1. K4HfZrF12 in C2: GGA-PBE average volume per atom 15.2 Å3/atom
2. c-Si: GGA-PBE highest Γ-point phonon frequency of the simulation cell 502.4 cm^-1
3. orthorhombic BaTiO3, Pb_Ba, on 1 of 8 sublattice sites: DFT-LDA substitution energy 4.46 eV
4. RhCo in R-3m, neutral Vac_Co, 32-atom supercell, Rh-rich conditions: r²SCAN (remark: doubtful: it includes the strain energy of another functional's geometry) defect formation energy 1.66 eV